Calculated properties

Crystal & Symmetry & Case & Method & Remark & Result \\
\hline
reaction Rh(C2H4)2(acac)* → Rh(C2H4)2* + acac* on Rh(111) precovered with 6.4 CH3 per nm² & - & 1.57 nm² cell, acac: acetylacetonate & harmonic transition-state theory on RPBE//rev-vdW-DF2 & the barrier may be too high, as the path starts above the reactants' lowest state; the saddle is mainly another motion than the bond's breaking; may be too fast, as any rise to the separated fragments isn't counted & log10(reaction probability per collision from the gas) at 300 °C, site blocking by the layer ignored -45.7 \\
otherwise H-covered Si(110) & - & band of the rock of CH3 bonded to Si (2 modes per cell) at the reacting site after the step SiH3CH3(g) → SiH3* + CH3* (at two bonded surface atoms (bare Si and bare Si)), 1.3 nm² cell & DFT-PBEsol & not checked against measurements; the product may have lower forms; rough, from few k-points & IIR per cell (in-plane, x + y) 390 km/mol \\
Si-O bond rupture in the Si(CH2OH)(OH)2-OSiH3 model cluster by OH⁻(aq), representing a low-k film or a silane monolayer & - & 3 extra explicit H2O, [etchant] = 1 M, associative pathway & r2SCAN-D4/SMD//B3LYP-D4 & this method missed its lab check; the change with temperature is unreliable & log10 of the per-bond transition state theory rate in s⁻¹ at 80 °C in 1 M etchant 5.2 \\
rutile SnO2 & P42/mnm & Pd on Sn's site, in its lowest form at each charge & HSEsol & the supercell may bias an open shell's anisotropy; not checked against measurements & ∂E^f/∂ε_biax, (001) plane, tensile ε > 0, q = -1, EF = VBM 37 meV/%; strain derivative of the defect formation energy under uniaxial tension along [100], charge state -1, Fermi level at the VBM 7 meV/% \\
m-zirconium(IV) oxide & - & palladium on the zirconium site, charge -1, spin 1/2, about C1 symmetry, nucleus: O with 3 Zr at 2.15 to 2.36 Å and 1 Pd at 2.19 Å, 2.19 Å from the atom with the most spin & r2SCAN on HSE06 geometries & in a test radical the isotropic part was over 25% off the all-electron value & ¹⁷O isotropic hyperfine coupling constant -12.8 MHz; uniaxial hyperfine constant b of the oxygen-17 nucleus (A∥ = a + 2b) -2.47 MHz \\
aminated (001)-oriented monoclinic HfO2 with surface densities of 3.8 nm⁻² for bridging NH2 and 3.8 nm⁻² for bridging OH & - & reacted F2 (split into F (on N) and F (on Hf)), surface coverage 0.95 nm⁻² & r2SCAN on r2SCAN+rVV10 geometries & the surface is metastable, as it has a lower form; other products may be lower & adsorbate-induced vacuum level shift relative to the adsorbate-free surface -0.08 eV \\
Al & Fm-3m & Ni migration by the vacancy mechanism, on Al's site, paired with a vacancy of Al & RPBE on r2SCAN geometries & the same calculation in r2SCAN missed its lab check on differences between solutes & activation energy of diffusion with equilibrium vacancies 1.41 eV; extrinsic diffusion activation energy (fixed vacancy concentration) 0.87 eV \\
niobium diboride & P6/mmm & vacancy-assisted gold migration, substituting for Nb, as a complex with a vacant Nb site & RPBE on r2SCAN geometries & not checked against measurements & vacancy–solute binding energy, positive for attraction 0.88 eV \\